orthorhombic YMnCo [Imma] / r2SCAN meta-GGA / magnetisation 0.89 T / spin polarisation at Fermi level -61 %
C10H18CaCl2F2N2O4 [P21] / r2SCAN+rVV10 / mean electron effective mass 10.00 m_e
tetragonal NbVAl<sub>2</sub> [P4/mmm] / r2SCAN meta-GGA (remark: metallic, and in good metals electrons carry most of the heat) / bulk over shear modulus 2.20 / longitudinal sound speed 6.61 km/s / transverse sound speed 3.51 km/s / mean sound speed 3.92 km/s / Debye temperature 468 K / minimum lattice thermal conductivity 1.2 W/(m K)
tetragonal RbBaAg<sub>2</sub>Te<sub>4</sub> [I4mm] / r2SCAN+rVV10 / nearest neighbours (Ag–Te) 2.82 Å / nearest neighbours (Te–Te) 3.21 Å / nearest neighbours (Ba–Te) 3.46 Å / nearest neighbours (Rb–Te) 3.61 Å
monoclinic Ca<sub>2</sub>ScWO<sub>6</sub> [C2/m] / r2SCAN+U / Neel temperature 24 K / mean field temperature 63 K / Curie Weiss temperature -65 K / magnon bandwidth 33 meV / fastest magnon speed 23 km/s
Y5CS4 [I4/mmm] / r2SCAN meta-GGA / resistivity times mean free path along worst axis 36.4 ×10⁻¹⁶ Ω m²
monoclinic K<sub>2</sub>NiZr<sub>2</sub>F<sub>12</sub>·6H<sub>2</sub>O [P2<sub>1</sub>/c] / r2SCAN+U / electron density of states mass 9.6 m_e / effective density of conduction states at 300 K 7.4e+20 per cm³ / distance to the next conduction band of its spin 0.00 eV / distance to the conduction bottom of the other spin 0.48 eV / hole mass 17 m_e / hole density of states mass 9.6 m_e
KZnCrCl6 [P-31c] / HSE06 hybrid DFT / calculated band gap 4.20 eV
Y4ZrIn5 [P4/mmm] / r2SCAN meta-GGA / electrons per atom (filled shells, Y 4d) 2.1 / band centre from the Fermi level (filled shells, Y 4d) -1.86 eV / electrons per atom (filled shells, Zr 4d) 3.1 / band centre from the Fermi level (filled shells, Zr 4d) -1.52 eV / electrons per atom (filled shells, In 5s) 1.1 / band centre from the Fermi level (filled shells, In 5s) -5.85 eV
orthorhombic HgMnGeS<sub>3</sub> [Cmcm] / r2SCAN meta-GGA / nearest neighbours (Mn–S) 2.36 Å / nearest neighbours (Ge–S) 2.38 Å / nearest neighbours (Hg–Ge) 2.85 Å
monoclinic Ba<sub>6</sub>BiSb<sub>2</sub>Br<sub>3</sub> [C2/m] / r2SCAN+rVV10 / calculated least direct gap 1.00 eV / calculated band gap with spin-orbit coupling 0.68 eV
trigonal RbLaPuBr<sub>6</sub> [P-31c] / r2SCAN+rVV10 / electron mass (in the ab plane) 38 m_e